Simulation summary

La-Ag-Zn-Al compound La2AgZn3Al4 (#115)
functional: DFT (r2SCAN)
states at the Fermi level: 0.34 per eV per atom

GdGa (Cmcm)
functional: DFT (r2SCAN)
states at the Fermi level: 0.65 per eV per atom

Y-Co-Ga compound Y3Co3Ga8 (#71)
functional: DFT (r2SCAN)
states at the Fermi level: 0.31 per eV per atom

La2PtAuGe4 (Amm2)
functional: DFT (r2SCAN)
states at the Fermi level: 0.35 per eV per atom

Y-Au-Zn compound Y3Au2Zn4 (#12)
functional: DFT (r2SCAN)
states at the Fermi level: 0.62 per eV per atom

barium bismuth oxide (Ba3BiO) (#221)
functional: r2SCAN+rVV10
states at the Fermi level: 0.53 per eV per atom

Y4PNSe2 (#10)
functional: DFT (r2SCAN)
states at the Fermi level: 0.30 per eV per atom

Gd3In (Pm-3m)
functional: DFT (r2SCAN)
states at the Fermi level: 0.73 per eV per atom

CrPd5Bi (P4/mmm)
functional: DFT (r2SCAN)
states at the Fermi level: 0.73 per eV per atom

calcium nickel carbide (Ca3Ni7C2) (#166)
functional: DFT (r2SCAN)
states at the Fermi level: 0.31 per eV per atom

K-Na-Pb compound K2Na3Pb (#166)
functional: DFT (r2SCAN)
states at the Fermi level: 0.39 per eV per atom

Y2CoNiC (P4/mmm)
functional: DFT (r2SCAN)
states at the Fermi level: 0.39 per eV per atom

Ti-Nb-In compound Ti3Nb2In (#123)
functional: DFT (r2SCAN)
states at the Fermi level: 0.71 per eV per atom

Y-Mg compound YMg5 (#189)
functional: DFT (r2SCAN)
states at the Fermi level: 0.50 per eV per atom

Ba-Rh-Ag compound Ba2RhAg2 (#12)
functional: DFT (r2SCAN)
states at the Fermi level: 0.48 per eV per atom

HfNb (P4/nmm)
functional: DFT (r2SCAN)
states at the Fermi level: 1.40 per eV per atom

Sr-Sn-Bi compound Sr4SnBi (#123)
functional: DFT (r2SCAN)
states at the Fermi level: 0.42 per eV per atom

Mg2Pd3P2 (C2/m)
functional: DFT (r2SCAN)
states at the Fermi level: 0.35 per eV per atom

Sr-Zn-In compound SrZnIn6 (#123)
functional: DFT (r2SCAN)
states at the Fermi level: 0.28 per eV per atom

Ti2VCo (Fm-3m)
functional: DFT (r2SCAN)
states at the Fermi level: 0.79 per eV per atom

strontium cobalt germanide (SrCoGe2) (#166)
functional: DFT (r2SCAN)
states at the Fermi level: 0.56 per eV per atom

Ba-Sn-Bi compound Ba2SnBi4 (#139)
functional: r2SCAN+rVV10
states at the Fermi level: 0.51 per eV per atom

Ca2AgGa3Al4 (P-4m2)
functional: DFT (r2SCAN)
states at the Fermi level: 0.21 per eV per atom

La6CO5 (#12)
functional: DFT (r2SCAN)
states at the Fermi level: 0.34 per eV per atom